DFT results

r2SCAN on HSE06 geometries gives interstitial H paired with a Sn substitutional in germanium (Ge) (at the measured lattice, charge 0, spin 1/2, about C3v symmetry, nucleus: Ge with 4 Ge at 2.45 to 2.46 Å, 9.14 Å from the atom with the most spin, mean of 3 alike) (remark: this charge is never the stable one; sensitive to the k-mesh) a spin density integrated over the atom's Voronoi cell of 0.008 electrons.

DFT-r2SCAN gives Cl on Te's site next to interstitial H in zinc-blende CdTe [F-43m] (charge 0, Cs symmetry, atom: the defect's Cl, with 3 Cd and 1 H as neighbours) an on-site force constant along the stiffest axis (all other atoms fixed) of 4.52 eV/Å², an on-site IFC (intermediate axis, other atoms fixed) of 2.70 eV/Å² and an on-site force constant along the softest direction (all other atoms fixed) of 0.40 eV/Å².